HSE run on orthorhombic ordered Mg2.5Zn0.5N2 (space group Pmmn, No. 59) finished: calculated Eg (direct) = 2.15 eV
r²SCAN+rVV10 run on Dion–Jacobson layered perovskite CsLaNb2O7, (001) facet (remark: may be polar) finished: surface energy per unit area = 1.36 J m-2
r²SCAN run on monoclinic CaLaCrVO6 (space group Pc, No. 7) finished: calculated density = 5.57 g/cc, energy relative to competing phases = 16 meV atom⁻¹, cohesive energy per atom = 6.21 eV atom⁻¹
r²SCAN+rVV10 run on baddeleyite-type lutetium oxyfluoride finished: ΔHf = -4.20 eV atom⁻¹
r²SCAN, from the optical spectrum run on C15 TaV2 (space group Fd-3m) finished: intraband plasma frequency = 3.33 eV
r²SCAN run on FeNiPt2 (space group P4/mmm) finished: cell volume per atom = 13.5 Å³ per atom
r²SCAN run on BaNi2F6 (space group Pnma) finished: maximum local moment m_max = 1.69 μ_B, saturation magnetization = 0.00 T, lowest energy among non-FM spin configurations, referenced to FM = -46 meV per magnetic atom
r²SCAN+rVV10 run on KAu4Ga4 (space group P42/nmc) finished: magnetic moment per atom = 0.00 Bohr magnetons per atom
r²SCAN run on orthorhombic Cu5Si2 (space group Cmcm, No. 63) finished: calculated density = 7.11 g/cc, energy relative to competing phases = 117 meV atom⁻¹, cohesive energy per atom = 4.07 eV atom⁻¹, density of states at the Fermi level = 0.33 per eV per atom
r²SCAN run on Er3Ag2Ga9 (space group Immm), (123) surface finished: surface energy per unit area = 0.92 J m-2
r²SCAN+rVV10 run on rhombohedral HgGa4As4Se (space group R3m, No. 160) finished: largest eigenvalue of κ_lat (r2SCAN, phonon BTE, T = 300 K) = 5.11 W/mK
r²SCAN run on hexagonal CoAl6Si2 (space group P-62m, No. 189) finished: cell volume per atom = 15.1 Å³ per atom